{"formula": "SrNiPuO6", "sg": "C2/c", "xc": "DFT-HSE06", "calculated minimum direct band gap [eV]": 2.41}